Relaxed structures from a DFT study of the aqueous equilibrium [Ti(H2O)6]³⁺ + C2H3O2⁻ ⇌ [Ti(C2H3O2)(H2O)5]²⁺ + H2O; ligand, in any protonation state: acetate

They can include metastable forms and fragments. Learned potentials proposed many of the starting structures.

A dissolved species (2 C, 13 H, 7 O and 1 Ti atoms, charge +2, doublet), relaxed in B3LYP-D4 in a continuum of water:
23
pbc="F F F"
Ti 0.18 -0.452 0.221
O -0.822 0.288 -1.504
C -0.881 1.466 -1.023
C -1.559 2.585 -1.738
O -0.349 1.611 0.125
H -1.163 3.554 -1.407
H -1.455 2.465 -2.824
H -2.633 2.543 -1.489
O -1.654 -0.9 1.11
O 1.045 -2.127 1.276
O -0.047 -2.11 -1.074
O 2.035 -0.043 -0.646
O 0.833 0.412 2.047
H 0.522 -2.888 -0.953
H 2.005 -2.14 1.43
H 2.861 -0.419 -0.3
H -2.388 -0.263 1.14
H 0.898 1.381 2.095
H -0.158 -1.964 -2.028
H -1.728 -1.464 1.897
H 0.633 -2.407 2.111
H 1.575 0.043 2.553
H 2.249 0.829 -1.02

A dissolved species (2 C, 15 H, 8 O and 1 Ti atoms, charge +2, doublet), relaxed in B3LYP-D4 in a continuum of water:
26
pbc="F F F"
Ti 0.35 0.13 0.168
O -0.771 -0.666 -1.477
C -1.86 -0.612 -0.818
C -3.145 -1.131 -1.371
O -1.773 -0.127 0.354
H -3.205 -2.207 -1.137
H -4 -0.626 -0.904
H -3.169 -1.016 -2.463
O 2.26 0.802 0.912
O -0.27 2.182 0.702
O 0.009 0.091 2.346
O 1.865 -1.01 -0.982
O 0.846 1.487 -1.498
O 0.261 -1.995 0.795
H 2.315 1.699 1.282
H 2.744 0.224 1.524
H 0.04 2.858 0.077
H -0.086 2.523 1.592
H -0.894 0.307 2.633
H 0.606 0.604 2.915
H 2.703 -0.542 -1.133
H 1.555 -1.29 -1.86
H 0.578 1.139 -2.364
H 1.782 1.733 -1.588
H 1.058 -2.485 0.534
H 0.2 -2.071 1.761

A dissolved species (2 C, 13 H, 7 O and 1 Ti atoms, charge +2, doublet), relaxed in B3LYP-D4 in a continuum of water:
23
pbc="F F F"
Ti 0.492 -0.325 -0.95
O -1.066 0.697 0.061
C -1.687 0.603 1.125
C -2.786 1.537 1.501
O -1.342 -0.352 1.968
H -3.638 0.973 1.91
H -2.412 2.201 2.299
H -3.088 2.135 0.635
O 1.82 0.285 0.67
O -0.492 -0.949 -2.344
O 0.986 1.562 -1.746
O 2.338 -1.115 -1.783
O 0.26 -2.036 0.278
H -0.72 -1.814 -2.714
H 3.01 -1.428 -1.155
H 2.514 0.944 0.504
H 0.605 2.382 -1.391
H -0.236 -1.902 1.107
H 2.245 -1.818 -2.447
H 1.882 1.773 -2.058
H 1.012 -2.616 0.483
H 2.198 -0.371 1.278
H -1.895 -0.367 2.771

A dissolved species (2 C, 13 H, 7 O and 1 Ti atoms, charge +2, doublet), relaxed in B3LYP-D4 in a continuum of water:
23
pbc="F F F"
Ti -0.069 0.371 0.382
O -0.132 0.134 -1.731
C -0.053 -1.134 -1.639
C -0.011 -2.024 -2.834
O 0.012 -1.589 -0.451
H -0.391 -1.504 -3.722
H 1.039 -2.311 -3.011
H -0.584 -2.943 -2.642
O -2.151 0.281 0.46
O 0.049 -0.964 2.029
O -0.17 2.325 -0.422
O -0.134 1.691 2.092
O 2.018 0.484 0.343
H -0.862 1.593 2.729
H -2.658 0.552 1.243
H 0.353 -1.87 1.854
H 0.133 2.487 -1.33
H 2.558 -0.205 -0.078
H 0.425 -0.689 2.881
H 0.674 1.812 2.62
H 0.09 3.087 0.122
H -2.662 -0.41 0.008
H 2.527 0.827 1.097

A dissolved species (2 C, 13 H, 7 O and 1 Ti atoms, charge +2, doublet), relaxed in B3LYP-D4 in a continuum of water:
23
pbc="F F F"
Ti 0.548 -0.372 -0.936
O -1.044 0.679 0.034
C -1.687 0.575 1.082
C -2.772 1.525 1.462
O -1.382 -0.409 1.91
H -3.649 0.971 1.828
H -2.404 2.152 2.291
H -3.036 2.159 0.609
O 1.72 0.404 0.775
O -0.525 -1.026 -2.25
O 1.057 1.463 -1.822
O 2.402 -1.148 -1.637
O 0.359 -2.043 0.346
H -1.077 -1.814 -2.364
H 2.581 -2.1 -1.555
H 2.409 1.061 0.582
H 0.688 2.306 -1.508
H -0.146 -1.889 1.166
H 2.733 -0.881 -2.511
H 1.945 1.651 -2.169
H 1.118 -2.606 0.571
H 2.115 -0.229 1.396
H -1.951 -0.429 2.702

A dissolved species (2 C, 13 H, 7 O and 1 Ti atoms, charge +2, doublet), relaxed in B3LYP-D4 in a continuum of water:
23
pbc="F F F"
Ti 0.634 -0.323 -0.326
O -0.778 0.206 0.853
C -1.878 0.919 0.859
C -2.636 0.922 2.153
O -2.253 1.544 -0.142
H -1.981 1.306 2.951
H -2.9 -0.114 2.418
H -3.541 1.535 2.079
O -0.239 0.992 -1.744
O 2.046 -0.732 -1.857
O 1.993 1.107 0.301
O 1.542 -1.672 0.962
O -0.421 -1.905 -1.163
H 0.281 1.765 -2.02
H -1.078 1.343 -1.32
H 2.696 -0.056 -2.112
H 1.769 -1.182 -2.673
H 2.073 2.003 -0.066
H 2.546 1.055 1.098
H 2.39 -1.517 1.411
H 1.374 -2.629 0.97
H -1.034 -1.817 -1.911
H -0.605 -2.749 -0.719

A dissolved species with 12 outer waters (2 C, 37 H, 19 O and 1 Ti atoms, charge +2, doublet), relaxed in B3LYP-D4 in a continuum of water:
59
pbc="F F F"
Ti 0.496 0.319 -0.497
O -0.988 0.374 -2.065
C -1.04 1.646 -2.115
C -1.991 2.361 -3.016
O -0.259 2.255 -1.326
H -1.572 3.325 -3.332
H -2.249 1.74 -3.883
H -2.912 2.559 -2.441
O -1.026 0.038 0.84
O 1.822 -0.751 0.836
O 0.358 -1.644 -1.235
O 2.139 0.581 -1.793
O 1.226 1.87 0.762
H 0.946 -2.414 -1.03
H 2.626 -1.042 0.34
H 2.838 -0.102 -1.681
H -1.74 0.725 0.959
H 0.57 2.569 1.04
H -0.392 -1.954 -1.793
H -1.344 -0.861 1.148
H 1.453 -1.577 1.257
H 1.743 1.628 1.576
H 2.569 1.474 -1.724
O 2.601 0.954 2.894
H 3.541 1.193 2.911
H 2.553 0.132 2.362
O 0.848 -3.037 1.833
H 1.06 -3.285 2.745
H -0.137 -2.898 1.797
O -1.915 -2.089 -2.69
H -1.917 -2.388 -3.612
H -1.878 -1.108 -2.717
O -1.748 -2.391 1.568
H -2.242 -2.807 0.814
H -2.338 -2.442 2.357
O -0.273 4.966 -0.938
H -0.22 4.023 -1.225
H 0.611 5.329 -1.105
O -0.553 3.758 1.469
H -0.457 4.387 0.71
H -0.377 4.265 2.276
O 1.981 -3.691 -0.568
H 1.641 -3.706 0.357
H 1.799 -4.565 -0.945
O -3.399 -2.498 3.763
H -3.125 -3.159 4.419
H -3.417 -1.662 4.255
O 2.927 3.069 -1.179
H 2.422 2.872 -0.362
H 3.843 3.196 -0.89
O -3.087 -3.415 -0.563
H -2.928 -4.362 -0.7
H -2.714 -2.976 -1.362
O -2.703 2.082 1.08
H -3.308 2.072 1.837
H -2.021 2.763 1.296
O 3.703 -1.561 -0.956
H 3.303 -2.458 -0.958
H 4.652 -1.68 -0.801

A dissolved species with 12 outer waters (2 C, 37 H, 19 O and 1 Ti atoms, charge +2, doublet), relaxed in B3LYP-D4 in a continuum of water:
59
pbc="F F F"
Ti -0.215 1.364 -0.096
O -0.945 1.786 -2.073
C -1.127 3.031 -1.832
C -1.609 3.961 -2.896
O -0.856 3.408 -0.658
H -0.804 4.085 -3.639
H -2.472 3.518 -3.415
H -1.872 4.939 -2.474
O -2.06 1.175 0.862
O 0.651 0.072 1.43
O -0.551 -0.499 -0.952
O 1.711 1.574 -0.921
O 0.391 2.705 1.454
H -0.481 -1.359 -0.457
H 1.244 -0.653 1.098
H 2.144 0.747 -1.264
H -2.353 1.982 1.369
H 0.528 3.619 1.157
H -0.222 -0.713 -1.869
H -2.095 0.411 1.492
H -0.069 -0.375 1.944
H 1.138 2.471 2.062
H 2.409 2.051 -0.391
O 0.52 -1.283 -3.281
H 1.43 -1.103 -2.955
H 0.283 -0.554 -3.904
O -0.586 -3.733 -2.646
H -0.031 -4.452 -2.986
H -0.175 -2.904 -2.986
O 2.437 1.682 2.859
H 1.978 0.844 2.645
H 2.531 1.713 3.823
O 2.118 -1.991 0.491
H 2.7 -2.488 1.085
H 1.31 -2.548 0.346
O -1.679 -5.353 3.732
H -1.401 -4.972 4.581
H -0.942 -5.928 3.471
O -2.504 3.42 2.239
H -2.926 3.323 3.107
H -1.557 3.534 2.432
O -1.617 -0.893 2.562
H -1.882 -1.825 2.353
H -1.809 -0.761 3.502
O -2.226 -3.449 1.86
H -2.038 -4.144 2.541
H -3.135 -3.605 1.563
O 2.79 -0.732 -1.815
H 2.682 -1.287 -1.002
H 3.73 -0.764 -2.048
O 3.579 2.781 0.571
H 3.373 2.405 1.454
H 4.476 2.476 0.365
O -0.293 -3.002 -0.026
H -0.459 -3.422 -0.905
H -1.007 -3.277 0.595
O -0.346 0.926 -4.631
H -0.657 1.281 -3.767
H -1.151 0.786 -5.153

A dissolved species with 12 outer waters (2 C, 37 H, 19 O and 1 Ti atoms, charge +2, doublet), relaxed in B3LYP-D4 in a continuum of water:
59
pbc="F F F"
Ti -1.183 0.482 0.58
O -2.493 1.251 1.797
C -3.427 2.16 1.822
C -4.179 2.28 3.118
O -3.677 2.878 0.841
H -3.468 2.488 3.932
H -4.661 1.315 3.344
H -4.935 3.073 3.065
O -1.873 1.91 -0.865
O 0.151 -0.086 -0.919
O 0.351 1.618 1.347
O -0.524 -1.063 1.837
O -2.534 -0.899 -0.202
H -1.216 2.552 -1.251
H -2.585 2.434 -0.408
H 0.834 0.564 -1.257
H -0.157 -0.601 -1.72
H 0.597 2.542 1.05
H 1.204 1.149 1.572
H 0.393 -1.043 2.156
H -0.716 -1.981 1.503
H -2.815 -0.745 -1.144
H -2.301 -1.851 -0.076
O 2.082 -1.897 0.141
H 1.337 -1.349 -0.188
H 1.681 -2.486 0.798
O -2.921 -0.084 -2.711
H -2.123 -0.572 -3.004
H -2.577 0.757 -2.348
O 1.934 1.605 -1.915
H 2.604 1.892 -1.24
H 2.433 1.245 -2.664
O 0.615 -6.177 -2.64
H 1.099 -6.798 -2.072
H 1.111 -6.174 -3.474
O 3.488 2.405 0.145
H 4.446 2.541 0.091
H 3.344 1.661 0.782
O 3.486 -0.103 4.307
H 4.21 -0.744 4.393
H 2.786 -0.449 4.883
O 0.298 -3.691 -1.565
H 0.463 -4.591 -1.944
H 1.154 -3.371 -1.228
O 2.662 0.356 1.738
H 2.964 0.143 2.654
H 2.596 -0.494 1.247
O 0.008 3.514 -1.902
H 0.73 2.873 -2.116
H -0.155 4.03 -2.706
O -0.548 -1.56 -3.019
H 0.052 -1.425 -3.769
H -0.28 -2.423 -2.611
O 1.212 4.004 0.558
H 2.114 3.654 0.395
H 0.801 4.053 -0.332
O -1.363 -3.227 0.521
H -0.771 -3.517 -0.222
H -1.761 -4.027 0.894

A dissolved species with 12 outer waters (2 C, 37 H, 19 O and 1 Ti atoms, charge +2, doublet), relaxed in B3LYP-D4 in a continuum of water:
59
pbc="F F F"
Ti -0.295 0.079 0.24
O -1.335 0.155 1.895
C -2.425 0.686 2.36
C -2.83 0.244 3.738
O -3.097 1.501 1.7
H -1.977 0.346 4.426
H -3.09 -0.826 3.699
H -3.689 0.819 4.104
O -1.508 1.669 -0.4
O 0.625 0.033 -1.64
O 1.21 1.314 0.914
O 0.868 -1.57 0.856
O -1.681 -1.303 -0.534
H -1.112 2.586 -0.56
H -2.232 1.766 0.284
H 0.919 0.825 -2.181
H 0.311 -0.672 -2.259
H 1.635 2.023 0.355
H 1.882 0.907 1.514
H 1.687 -1.31 1.352
H 1.11 -2.277 0.192
H -1.425 -1.77 -1.363
H -2.051 -1.97 0.112
O -0.526 4.034 -0.957
H -0.622 3.979 -1.934
H 0.437 3.941 -0.797
O -2.697 -2.883 1.348
H -1.977 -2.937 2.02
H -2.89 -3.8 1.102
O 2.624 -0.366 2.47
H 2.131 -0.53 3.317
H 3.567 -0.482 2.658
O 1.497 2.081 -3.049
H 0.72 2.585 -3.409
H 2.053 1.843 -3.806
O 0.937 -0.852 4.531
H 0.391 -1.563 4.125
H 1.283 -1.234 5.352
O -0.35 -2.236 -2.701
H -0.528 -2.593 -3.584
H 0.327 -2.816 -2.28
O 1.594 -3.261 -1.074
H 2.368 -2.697 -1.329
H 1.941 -4.146 -0.885
O 3.273 -1.185 -1.522
H 3.674 -1.04 -2.392
H 2.461 -0.64 -1.524
O -0.804 3.339 -3.65
H -1.041 3.817 -4.458
H -1.452 2.593 -3.556
O 2.135 3.216 -0.676
H 2.116 2.852 -1.594
H 2.991 3.656 -0.561
O -0.471 -2.756 3.008
H -0.105 -3.635 3.189
H 0.028 -2.425 2.227
O -2.406 1.226 -3.014
H -2.03 0.391 -3.331
H -2.15 1.271 -2.065
